{"formula": "Ca2N2I", "sg": "C2/c", "xc": "HSEsol", "calculated band-gap energy [eV]": 0.00}
{"formula": "copper phosphide Cu8P", "sg": "I4/mmm", "xc": "SevenNet-0 (machine-learned potential)", "atomic volume [Å3/atom]": 11.8}
{"formula": "chalcopyrite copper gallium disulfide", "sg": "I-42d", "xc": "M06-HF", "median photon energy of the optical transitions [eV]": 13.39}
{"formula": "Sn4Pb2S3Se3(10-10) surface", "sg": "P-3m1", "case": "7.2 Å thick layer", "xc": "DFT-LDA", "E_vac − E_VBM [eV]": 5.05}
{"formula": "Lu2TiSiO7", "sg": "Cm", "case": "S substituting for O (site 3 of 5), 1 in 21", "xc": "vdW-DF-C09", "calculated largest gap near EF [eV]": 3.031, "calculated HOMO-LUMO gap [eV]": 3.031}
{"formula": "CsLiPbSe2", "sg": "C2/m", "xc": "HSE06 hybrid DFT", "minimum atomic pair distance r_min [Å]": 2.594}
{"formula": "indium zirconium selenide In2ZrSe3", "sg": "P21/m", "case": "Sb_Se center (3-fold site), 1/12 substitution", "xc": "r2SCAN+rVV10", "lattice parameter along the a axis [Å]": 7.787, "cell length b [Å]": 3.896, "c [Å]": 10.62, "doped-site bond distance d_avg, averaged over the 3 nearest neighbours [Å]": 2.940, "relative change in mean atomic volume [%]": -1.248}
{"formula": "hafnium zirconium tin sulfide HfZrSn2S8", "case": "(100)-oriented film, slab thickness of about 12 Å", "xc": "r2SCAN meta-GGA", "E_vac − E_VBM [eV]": 6.22}
{"formula": "L10 FeNi", "sg": "P4/mmm", "case": "(110) surface, 7.0 Å film", "xc": "r2SCAN meta-GGA", "net spin moment [μB/atom]": 1.82}
{"formula": "tantalum niobium vanadium carbide TaNb2VC2", "sg": "P3m1", "case": "(11-20) slab, 4.6 Å thick layer", "xc": "r2SCAN meta-GGA", "mean nearest-neighbour distance [Å]": 2.055, "slab thickness between the outermost nuclei [Å]": 3.040, "minimum atomic pair distance r_min [Å]": 1.960}
{"formula": "ruthenium iron silicide RuFeSi", "sg": "Cmcm", "case": "(100) slab, 7.6 Å thick layer", "xc": "rVV10+SOC", "electronic density of states near the Fermi level (within about 0.2 eV) [states/eV per atom]": 0.998, "largest local spin magnetic moment μ_spin [μB]": 2.297, "largest orbital moment magnitude on any atom [μB]": 0.062}
{"formula": "Co-Pd compound Co4Pd3", "sg": "P3m1", "xc": "MACE-MPA-0 (machine-learned potential)", "elastic tensor component C44 [GPa]": 60.64, "VRH Poisson's ratio": 0.313}
{"formula": "CdZn3STe3", "sg": "Pm", "case": "neutral Te vacancy (site 2 of 3), 32-atom cell, from the pure elements", "xc": "MACE-MPA-0 (machine-learned potential)", "defect formation enthalpy ΔHf [eV]": 3.17}
{"formula": "Mg2GeSi2O8", "sg": "C2/m", "xc": "r2SCAN meta-GGA", "remark": "doubtful", "mh* (harmonic average over directions) [m_e]": 6.244}
{"formula": "Sr-Cu-Al compound Sr4Cu2Al3", "sg": "C2/m", "case": "(010) slab, 8.0 Å thick layer", "xc": "HSE06 hybrid DFT", "electronic density of states near the Fermi level (within about 0.2 eV) [states/eV per atom]": 0.517}
{"formula": "Ba-Pt-Pd compound Ba8Pt3Pd2", "sg": "C2/m", "case": "neutral Pd_Pt center (site 2 of 2), calculated in a cell of 26 atoms", "xc": "r2SCAN meta-GGA", "electronic density of states near the Fermi level (within about 0.4 eV) [states/eV per atom]": 0.517}
{"formula": "Ga8P7As", "sg": "R3", "case": "Sn_P center (site 3 of 3), 1/14 substitution", "xc": "r2SCAN+D3(BJ)", "calculated HOMO-LUMO gap [eV]": 0.000}
{"formula": "sodium aluminum gallium fluoride Na4AlGaF10", "sg": "C2/m", "xc": "DFT (PBEsol)", "remark": "doubtful: it relaxed to a cell whose proportions differ from the given one's by over 8%", "formation enthalpy [eV atom⁻¹]": -2.98}
{"formula": "lanthanum molybdenum carbide La2Mo2C3", "sg": "C2/m", "case": "(010) slab, 8.6 Å thick layer", "xc": "BEEF-vdW", "vacuum work function [eV]": 3.19}
{"formula": "Co-Pt-Pd compound Co3PtPd2", "case": "(100)-oriented film, around 11 Å in thickness, indices relative to the ordered structure's axes, outermost Pd exchanged for Ni", "xc": "HSE06 hybrid DFT", "electronic density of states near the Fermi level (within about 0.2 eV) [states/eV per atom]": 0.321, "electron spin polarization in an energy window around EF [%]": -33.70, "largest local spin magnetic moment μ_spin [μB]": 2.382}
{"formula": "alpha-germanium monoselenide", "case": "Nb_Ge center, 6.25% Nb doping", "xc": "r2SCAN+rVV10", "total spin magnetic moment of the cell [μB]": 3, "largest local spin magnetic moment μ_spin [μB]": 1.835}
{"formula": "MgTlO6I", "sg": "P312", "case": "(11-20) surface, 10.4 Å film", "xc": "optPBE-vdW", "E_vac − E_VBM [eV]": 7.80}
{"formula": "ScZrTe", "sg": "P4/nmm", "case": "In substituting for Sc, 1 in 8", "xc": "r2SCAN+SOC", "remark": "doubtful: it includes the strain energy of another functional's geometry", "energy of substitution [eV]": 2.58}
{"formula": "Pt-Ag-Hg-Cu compound PtAgHg3Cu3", "sg": "Pmmm", "xc": "r2SCAN meta-GGA", "avg. distance from Ag to its 12 NNs [Å]": 2.826}